[ωB97M-V/C-PCM//B3LYP-D4] the aqueous cleavage of the Si-Cl bond of Si(SiH3)3-Cl (a cluster model of silicon after a halogen's etch) by F⁻, 2 further explicit waters, etchant at 1 mol/L, associative path (remark: this method missed its lab check): complexation free energy at 25 °C (reactant complex minus separated reactants) = 22.6 kJ/mol, Gibbs free energy of the intermediate (adduct) relative to the separated reactants at 25 °C = -50.3 kJ/mol, relative Gibbs energy of the post-reaction complex (25 °C, separated reactants as zero) = -54.0 kJ/mol
[rev-vdW-DF2//r2SCAN+rVV10] initially clean Ir(111) after adsorption of 3.9 Cl atoms per nm², reaction 1/2 Cl2(g) → Cl(surface), 0.76 nm² cell (remark: r2SCAN+rVV10 missed its lab check): cumulative average reaction energy up to this coverage, starting from zero = -1.71 eV, mean reaction energy between 1.3 nm⁻² and this coverage = -1.67 eV
[RPBE] AuAl (space group P2₁/m), cell with β = 92° (remark: not checked against measurements): Schottky disorder energy per formula unit, well-separated vacancies = 1.32 eV, formation energy of a well-separated antisite pair = 1.72 eV, E_f(V_Au + Au_i) at infinite separation = 2.29 eV, E_f(V_Al + Al_i) at infinite separation = 2.38 eV
[r2SCAN on r2SCAN+rVV10 geometries] silicon (amorphous, hydrogenated, 10 at.% H, cell formula H₁₂Si₁₀₈), reaction Si-H + H2 → Si-H + H2 of one molecule with one Si-H bond, at one 1.49 Å bond picked for a low transition state, with the attacked Si bonded to 2 H and 2 Si, and the leaving H to 1 Si (remark: barely checked against measurements; a learned potential made the glass; other bonds change too; some cells of the glass have a lower form; probably about 0.2 eV too low, to judge by coupled cluster on molecules; the highest of 2 saddles; a higher saddle may lie on the way): TS energy (relative to the isolated molecule and bare glass) = 2.00 eV
[r2SCAN] zinc blende ZnS, Sn at the Zn position (SnZn), net spin 0 μB at charge +2 and 1 μB at charge +1 (remark: such barriers missed their lab check, and real ones can be far lower): electron capture barrier from Marcus theory (initial charge state +2) = 0.35 eV, classical hole capture barrier at charge +1 from the configuration coordinate diagram = 0.09 eV, activation barrier for capture of a hole at charge +1, Marcus model = 0.06 eV
[r2SCAN molecular dynamics] fluorinated monoclinic ZrO2(001), with 7.5 bridging F per nm², recoil ejection of F from the surface, kick along the outward normal to the F atom, which has 2 F-Zr bonds to the surface and is outermost, 1.07 nm² cell at 0 K (remark: not checked against measurements; the fragment may still share charge with the slab where its flight was stopped; from the kinematics of one elastic head-on hit from behind, so not a sputtering threshold): minimum He ion energy needed to transfer the threshold recoil energy = 14.0 eV, minimum Ne ion energy needed to transfer the threshold recoil energy = 8.03 eV, minimum Ar ion energy needed to transfer the threshold recoil energy = 9.19 eV, minimum Kr ion energy needed to transfer the threshold recoil energy = 13.3 eV, minimum Xe ion energy needed to transfer the threshold recoil energy = 18.2 eV, threshold electron energy for knock-on ejection = 65.3 keV
[rev-vdW-DF2] gaseous ZnC15H28N2Si, the monomer of Zn2(C14H25N2Si)2(Me)2 (C14H25N2Si has SMILES CC(C)C(C)(C)[Si](C)(C)[N-]Cc1ccccn1), from the crystal with space group P21/c, 2 formula units per primitive cell: total dipole moment μ_tot = 4.93 D
[r2SCAN-D4//PBE0-D3(BJ)] the gas-phase reaction Ru(C2H5)Cp(CO)2 → RuHCp(CO)2 + C2H4 (remark: the same calculation in ωB97M-V missed its lab check on main-group barriers; a bond opens before this saddle, over an unknown barrier): one-step enthalpy of activation, 298 K = 194.1 kJ/mol
[ωB97X-D3(BJ)] MoF₆ + Al(CH₃)₂Cl → MoClF₅ + Al(CH₃)₂F ligand-exchange transition state in the gas phase, singlet path, step 2 of 2: r_Mo–F (bond cleaved in the reaction) = 3.07 Å, Mayer bond order of the Mo–F bond broken in the reaction = 0.09, r_Al–Cl (bond cleaved in the reaction) = 2.55 Å, Mayer bond order of the Al–Cl bond broken in the reaction = 0.27, distance between the Mo and Cl atoms that become bonded in the reaction = 2.36 Å, molybdenum-chlorine bond order from Mayer analysis for the bond that the reaction forms = 0.91
[r2SCAN with semicore states] amorphous InGaZnO₄ (a-InGaZnO₄), Zn atom (bonded to 5 O at 2.02 to 2.18 Å), defect-free, quenched sample 5 (remark: such values missed their lab check; a learned potential made the glass): ⁶⁷Zn quadrupolar coupling constant C_Q = 22.0 MHz
[a collision-limit estimate on PBE0-D3(BJ)] the gas-phase reaction LaCp3(py) → LaCp3 + pyridine, py: pyridine (remark: not checked against measurements): log10 k∞ (s⁻¹), upper bound, 200 °C = 9.8, log10 k∞ (s⁻¹), upper bound, 300 °C = 11.3, log10 k∞ (s⁻¹), upper bound, 400 °C = 12.4
[optB88-vdW//rev-vdW-DF2] C₂H₅* → CH₃CH* + H* on Si/Ti-terminated Ti₅Si₃(0001) (remark: the same calculation in rev-vdW-DF2 missed its lab check; the program warned about an electronic state; its magnetic state may differ from rev-vdW-DF2's; the barrier may be too low, as DFT didn't follow the whole path): transition-state energy relative to the adsorbed reactant = 0.98 eV